When a sheet of Mo2SSe3 (+1.6% biaxial strain in its plane) is calculated with LDA (VWN), the hole effective mass (harmonic mean over directions) is 2.926 m₀.